First-principles data

Compound  Space group  Functional  Result
Sr3Ni4Zn4  I-43m  DFT-r2SCAN  ε_2^inter(3 eV) 7.4; ε_2^inter(5 eV) 4.4
Li2GdIO6  R-3  DFT-r2SCAN  absolute value of the nuclear quadrupole coupling constant of gadolinium 576 MHz; highest Gd NQR frequency 288 MHz; I-site V_zz -0.54 ×10²¹ V/m²; quadrupole asymmetry parameter for iodine 0.00; absolute value of the nuclear quadrupole coupling constant of iodine 9.02 MHz; highest I NQR frequency 2.71 MHz